Simulation summary

NF3-adsorbed hydroxylated m-HfO2 (001) surface, 7.6 bridging OH groups/nm², molecular adsorption, coverage 0.95 nm⁻² by r2SCAN+rVV10 (remark: at best metastable, as a reacted form is lower in r2SCAN+rVV10) → shortest N_ads–Hf_surf bond distance 2.81 angstrom, O-H(surf)···F hydrogen bond length (shortest, H···F) 2.12 angstrom, largest F-N bond length change upon adsorption -0.022 angstrom